Simulation summary

According to r²SCAN+rVV10, HfVTe4 (P2/m) has a cell volume per atom of 29.1 Å³/atom.
According to r2SCAN, Am₂BaO₅Zn (I4/mcm, No. 140) has a cell volume per atom of 14.5 Å³/atom.